| Crystal | Space group | System | Theory | Average DOS within approximately ±0.2 eV of the Fermi level [states/eV per atom] | Drude plasma energy ħω_p averaged over directions [eV] | Directionally averaged resistivity–mean free path product [10⁻¹⁶ Ω m²] |
|---|---|---|---|---|---|---|
| ZnCaSi | Imma, No. 74 | on the lattice of CaAlSi | r²SCAN | 0.327 | 5.331 | 14.94 |